Calculations on the elementary step SiH3Cl(ads) → SiH2Cl(ads) + H(ads) on CsCl-structured RuSi(110) terminated by both Ru and Si, at a trimethylenemethane precoverage of 2.1 nm⁻² (0.97 nm² cell, tmm: trimethylenemethane) with RPBE//rev-vdW-DF2 yield a reverse activation barrier from the separately adsorbed products of 0.48 eV and an energy of the transition state relative to the gas-phase reactant of -0.51 eV. With RPBE//rev-vdW-DF2, we obtain for the loss of one H atom from adsorbed N2H4 to the Ru(10-15) surface, leaving NH2NH* and H*, at a C2H5 precoverage of 5.9 per nm² (1.35 nm² cell) (remark: the layer rearranges into a lower form than its reference; the layer rearranges into a higher form than its reference, and a lower one may exist; the layer has a lower arrangement that the search missed; the barrier may be too high, as the path starts above the reactants' lowest state; the search may have missed a lower arrangement of the layer) a reverse activation barrier from the separately adsorbed products of 1.34 eV.